Computed values

According to ωB97M-V/SMD//B3LYP-D4 with no outer waters, aqueous-phase [Ta(H₂NSO₃)(OH)₄(H₂O)] (distorted octahedral, singlet, ligand bound by 1 sulfuryl O; ligand, in any protonation state: sulfamate) has a partial charge on Ta from IAO population analysis of 2.00 e, a Σq_IAO over the H₂NSO₃ ligand of -0.67 e, a mean IAO partial charge on the OH ligands of -0.38 e, an IAO charge on the water ligand of 0.20 e and a q_IAO(most positive H) of 0.446 e. According to ωB97M-V/SMD//B3LYP-D4 with no outer waters, the TaOF(OH)₄²⁻ ion in water solution (octahedral structure, 2S + 1 = 1) has a partial charge on Ta from IAO population analysis of 1.88 e, a F ligand charge (IAO) of -0.72 e, a mean IAO partial charge on the OH ligands of -0.56 e, an IAO atomic charge of the oxido ligand of -0.91 e and a q_IAO(most positive H) of 0.379 e.